Computed values

Crystal	Symmetry	Case	Theory	Remark	Result
C₄H₇I₂NTe₂	Cc	-	r2SCAN	doubtful	electron band mass 2.61 m₀
K1 Li1 Mo1 O4	I4̄	-	HSE06+BSE	-	electron–hole binding energy of the lowest direct excitonic state 3.527 eV; lowest optically allowed excitonic transition energy 3.061 eV; index of refraction at 589 nm (excitons included) 1.685
Bi1 Cd1 P1	C2	-	PET-OMat-S (machine-learned potential)	-	volume per atom 29.0 Å³ per atom
Al2 Ga5 P3 Sb4	R3m	+1% biaxial strain parallel to (0001)	MACE-MPA-0 (machine-learned potential)	-	E(ε) − E(0) 1.929 meV/atom; average in-plane normal stress (+ tensile, − compressive) 1.191 GPa
La2 Lu1 O6 Y1	P3̄m1	-	r2SCAN	-	electron band mass 0.52 m₀
Al2 Cr1 Mn1 Pt4	P4mm	-	PBEsol	-	volume per atom 14.2 Å³ per atom
ScSbS2	C2/c	-	HSE06	doubtful: it includes the strain energy of another functional's geometry	formation energy -1.29 eV/atom
Cd1 Pb2 Sn1 Te4	R3m	-	GW (G0W0 from PBE)	-	calculated band gap 0.41 eV
Ruddlesden-Popper Ba2SnO4	I4/mmm	+1% uniaxial strain along [110]	LDA	doubtful	harmonic mean of the directional hole effective masses 1.841 m₀
Ga2 Mn1 Pd1 Rh2 Ti2	P4̄m2	-	PBEsol	without LO-TO splitting	top zone-centre optical mode 304 cm⁻¹
Cr2 Si2 Y1	I4/mmm	+1% biaxial strain parallel to (001)	TM	-	volume per atom 16.2 Å³ per atom
Ag1 Au1 Li1 Ta1 Te4	P222	-	r2SCAN	-	D_calc 6.295 g/cm^3; mean nearest-neighbour (NN) spacing 2.703 Å; a-axis lattice constant 6.145 Å; unit-cell edge length b 6.399 Å; cell length c 6.728 Å; ⟨dNN⟩ (Au site, 4-fold coordination) 2.732 Å
Co2 Ta1 Y2	Immm	-3% biaxial strain parallel to (001)	r2SCAN	-	calculated band gap 0.00 eV
Cd2 Hg2 S1 Te3	P3m1	-	PBEsol	-	Voigt–Reuss–Hill shear modulus 12.91 GPa; E_VRH 35.26 GPa; C11 60.68 GPa; C12 37.44 GPa; C13 30.60 GPa; C33 75.29 GPa
alpha-CsReO₄	I4₁/amd	at 6 GPa	PBEsol	-	volume per atom 17.5 Å³ per atom
Cu1 P1 Te3	P4₂/mnm	-2.25% biaxial strain parallel to (001), zero out-of-plane strain	r2SCAN	-	near-Fermi-level density of states (DOS, window half-width ≈ 0.4 eV) 0.424 states/eV per atom; E(ε) − E(0) 9.272 meV/atom; average in-plane normal stress (+ tensile, − compressive) -2.479 GPa
Ag1 Au1 Ta16	C2/m	-	HSE06	-	near-Fermi-level density of states (DOS, window half-width ≈ 0.4 eV) 0.654 states/eV per atom
Ba2CdP2	Cmc21	on the lattice of Ba2MgP2	r2SCAN	-	mean nearest-neighbour (NN) spacing 2.883 Å; ⟨dNN⟩ (Cd site, 4-fold coordination) 2.754 Å
YBO2Se	Cmc21	-1.2% uniaxial strain along [010]	HSE06	-	volume per atom 19.3 Å³ per atom
Fe6 Si1	R3̄m	-	MACE-MPA-0 (machine-learned potential)	-	C44 73.57 GPa; Hill-averaged Poisson ratio 0.301; polycrystalline longitudinal elastic wave velocity vl 6.298 km s⁻¹; isotropic aggregate VS 3.360 km s⁻¹; θD^el 495.0 K
VWFe4	F-43m	-	BEEF-vdW	doubtful	formation energy 0.03 eV/atom
C10H6O6	C2/c	at 6 GPa	SOGGA11	-	harmonic mean of the directional hole effective masses 1.841 m₀
Ba2AlBiO6	Fm-3m	-	SCAN0	-	calculated band gap 2.37 eV
Mn1 Pb1 Sc1	P4/nmm	keeping the ScMnGe lattice	PBEsol	-	magnetic moment 0.69 Bohr magnetons per atom